Simulation summary

## MgCu2 (Fd-3m), at 10 GPa
DFT (PBE) results
density of states within about 0.2 eV of the Fermi level: 0.405 states/eV per atom

## intermetallic HgZn$_2$Sn (F$\bar{4}$3m, #216)
RPBE results
remark: doubtful: the k-mesh, or the interpolation on it, may be too coarse
density of states within about 0.2 eV of the Fermi level: 0.394 states/eV per atom

## silver boride Ag$_2$B$_3$ (P6$_3$/mmc, #194), on the lattice of Ru2B3
DFT-LDA results
remark: doubtful
density of states within about 0.2 eV of the Fermi level: 0.265 states/eV per atom

## silver copper nitride AgCuN (P6$_3$/mmc, #194)
r2SCAN meta-GGA results
density of states within about 0.2 eV of the Fermi level: 0.600 states/eV per atom

## CMo$_3$N$_3$Ru (P3m1, #156)
r2SCAN+rVV10 results
density of states within about 0.2 eV of the Fermi level: 0.617 states/eV per atom

## tantalum (Fm$\bar{3}$m, #225)
DFT-LDA results
density of states within about 0.2 eV of the Fermi level: 1.193 states/eV per atom
mean Fermi velocity: 5.895 10⁵ m/s

## GaBAs2 (P3m1)
r2SCAN meta-GGA results
remark: doubtful
density of states within about 0.2 eV of the Fermi level: 0.017 states/eV per atom

## ordered Ta$_{0.5}$Nb$_{0.5}$S$_4$ (P422, #89), +2.4% shear strain between [100] and [001]
r2SCAN meta-GGA results
density of states within about 0.2 eV of the Fermi level: 0.235 states/eV per atom
energy relative to the unstrained cell: 1.486 meV/atom
shear stress: 1.054 GPa

## zirconium titanium tantalum silicide Zr$_2$TiTaSi$_4$ (Pmm2, #25)
DFT (PBEsol) results
density of states within about 0.2 eV of the Fermi level: 0.452 states/eV per atom

## intermetallic W$_2$CoNi (Pmmm, #47)
r2SCAN meta-GGA results
density of states within about 0.2 eV of the Fermi level: 0.695 states/eV per atom
mean Fermi velocity: 3.818 10⁵ m/s

## Ni3Cu3Sn2 (Amm2), -0.75% biaxial strain in the (001) plane
DFT (PBEsol) results
density of states within about 0.2 eV of the Fermi level: 0.512 states/eV per atom
energy relative to the unstrained cell: 1.237 meV/atom
mean in-plane stress, positive in tension: -1.841 GPa

## intermetallic NbMo$_3$ (R$\bar{3}$m, #166)
r2SCAN meta-GGA results
density of states within about 0.2 eV of the Fermi level: 0.449 states/eV per atom
mean Fermi velocity: 7.912 10⁵ m/s

## ordered PtGe$_{0.5}$Si$_{0.5}$ (Pmma, #51), -1% biaxial strain in the (001) plane
r2SCAN meta-GGA results
remark: doubtful
density of states within about 0.2 eV of the Fermi level: 0.157 states/eV per atom
energy relative to the unstrained cell: 2.521 meV/atom

## intermetallic CoNiAl (I4mm, #107), +3% uniaxial strain along [110], other dimensions held
DFT (PBE) results
density of states within about 0.2 eV of the Fermi level: 1.421 states/eV per atom
mean Fermi velocity: 1.848 10⁵ m/s
spin polarisation near the Fermi level: -65.25 %
largest spin moment on one atom: 1.074 μB
energy relative to the unstrained cell: 8.544 meV/atom
uniaxial stress, positive in tension: 7.838 GPa

## yttrium zinc gallium carbide Y$_6$ZnGaC$_2$ (Fm$\bar{3}$m, #225)
rev-vdW-DF2 results
density of states within about 0.2 eV of the Fermi level: 1.168 states/eV per atom

## CdHgSTe (P4/mmm, #123)
RPBE results
density of states within about 0.2 eV of the Fermi level: 0.279 states/eV per atom

## CN$_3$Nb$_2$Ru$_2$ (I4/mmm, #139), at 10 GPa
r2SCAN meta-GGA results
density of states within about 0.2 eV of the Fermi level: 0.580 states/eV per atom

## CsTiCl3 (P63/mmc), -1.5% biaxial strain in the (0001) plane, other dimensions held
DFT (PBE) results
density of states within about 0.2 eV of the Fermi level: 0.516 states/eV per atom
spin polarisation near the Fermi level: 87.27 %
energy relative to the unstrained cell: 1.895 meV/atom
mean in-plane stress, positive in tension: -0.525 GPa

## B20 PtAl (P213), at 4 GPa
RPBE results
remark: doubtful
density of states within about 0.2 eV of the Fermi level: 0.169 states/eV per atom

## ordered Hf$_{0.5}$Ti$_{0.5}$Si (P2$_1$/m, #11)
SCAN results
density of states within about 0.2 eV of the Fermi level: 0.244 states/eV per atom

## Au7Zn (P2/m), +0.75% uniaxial strain along [010]
DFT-LDA results
density of states within about 0.2 eV of the Fermi level: 0.277 states/eV per atom

## hafnium niobium nitride Hf$_2$NbN$_3$ (I4/mmm, #139), +2.4% uniaxial strain along [001]
DFT (PBEsol) results
density of states within about 0.2 eV of the Fermi level: 0.333 states/eV per atom
energy relative to the unstrained cell: 10.36 meV/atom
uniaxial stress, positive in tension: 11.95 GPa

## platinum telluride PtTe (P6$_3$/mmc, #194)
optB86b-vdW results
density of states within about 0.2 eV of the Fermi level: 0.559 states/eV per atom
mean Fermi velocity: 6.423 10⁵ m/s

## AuBClN (P3m1, #156)
AM05 results
remark: doubtful
density of states within about 0.2 eV of the Fermi level: 0.322 states/eV per atom